When H₆Mg₂Os (space group R3̄) (gap: HSE06, wavelength: 532, thickness: 500) is calculated with PBE with spin-orbit coupling, by independent particles and with the shift to HSE06's gap, the electronic part of the relative permittivity at the IPA level with spin-orbit effects is 5.01.

When Br₂H₂IRb (space group Cm) (gap: HSE06, wavelength: 589, thickness: 500) is calculated with PBE with spin-orbit coupling, by independent particles and with the shift to HSE06's gap, the electronic part of the relative permittivity at the IPA level with spin-orbit effects is 3.16.

We ran PBE with spin-orbit coupling, by independent particles and with the shift to HSE06's gap on Ge₂NiSe₄ (space group P2/m) (gap: HSE06, wavelength: 1550, thickness: 500) and found that its electronic part of the relative permittivity at the IPA level with spin-orbit effects is 9.15.

When LiN₃Zr₂ (space group C2/m) (gap: HSE06, wavelength: 589, thickness: 500) is calculated with PBE with spin-orbit coupling, by independent particles and with the shift to HSE06's gap, the electronic part of the relative permittivity at the IPA level with spin-orbit effects is 9.13.

When AgAs₂NaS₄ (space group P1) (gap: HSE06, wavelength: 589, thickness: 500) is calculated with PBE with spin-orbit coupling, by independent particles and with the shift to HSE06's gap, the electronic part of the relative permittivity at the IPA level with spin-orbit effects is 8.62.

We ran PBE with spin-orbit coupling, by independent particles and with the shift to HSE06's gap on ThIrSb (space group F-43m) (gap: HSE06, wavelength: 589, thickness: 500) and found that its electronic part of the relative permittivity at the IPA level with spin-orbit effects is 18.74.